Calculations on Hf2ZrB6 (P6/mmm, No. 191) with r²SCAN yield a D_calc of 9.45 g/cm³, an energy relative to competing phases of -1 meV/atom, a cohesive energy per atom of 7.24 eV/atom and an electronic density of states at the Fermi level N(E_F) of 0.09 per eV per atom.